Simulation summary

We ran rev-vdW-DF2 on the reaction Hf(N(CH3)2)3(NH3)* → Hf(N(CH3)2)2(NH3)* + N(CH3)2* on Hf/N-terminated HfN(100) and found that its Hf-N distance in the transition state (breaking bond) is 3.73 Å, its magnitude of the transition state's imaginary frequency (rigid slab) is 130 cm-1, its net Bader charge on the adsorbate in the transition state is -0.97 e and its zero-point correction to the forward barrier is -0.06 eV.